| crystal | space group | case | functional | WF [eV] |
|---|---|---|---|---|
| Rh₂TiAl | I4/mmm, no. 139 | (101) surface plane, terminated by Ti over Rh | r2SCAN meta-GGA | 3.01 |
| Sr₂RhIrO₆ | C2/m, no. 12 | (310) surface plane, terminated by Sr over O | r2SCAN meta-GGA | 3.41 |
| ScInGa₂ | P4/mmm, no. 123 | (100) surface plane, terminated by InGa over ScGa | r2SCAN meta-GGA | 4.20 |
| Zr₅ZnSb₃ | P6₃/mcm, no. 193 | (0001) surface plane, terminated by Zr₂Zn over Zr₃Sb₃ | r2SCAN meta-GGA | 3.23 |
| MAX-phase Ti₂GaC | - | (101̄0) surface plane, terminated by Ti₂Ga over 2 C | r2SCAN meta-GGA | 3.64 |
| Ba₃Pt₂O₇ | Cc, no. 9 | (010) surface plane, terminated by BaO over BaPt | r2SCAN meta-GGA | 3.63 |
| Pd3Te4 | C2/m | (001) surface, ending in Te over Pd | r2SCAN meta-GGA | 5.05 |
| YNiGe₂ | Cmcm, no. 63 | (131) surface plane, terminated by Ni over Ge | r2SCAN meta-GGA | 4.10 |
| HfZr₂NiIr₂Ga₃ | Amm2, no. 38 | (010) surface plane, terminated by Zr over Ir | r2SCAN meta-GGA | 3.99 |
| CrIr₃ | Pm3̄m, no. 221 | (110) surface plane, terminated by 2 Ir over CrIr | r2SCAN meta-GGA | 4.70 |
| NaBa2OsO6 | Fm-3m | (100) surface, ending in half a plane of Ba over O | r2SCAN meta-GGA | 2.50 |
| Ge₃Se₄ | C2/m, no. 12 | (001) surface plane, terminated by Se over Ge | r2SCAN meta-GGA | 5.34 |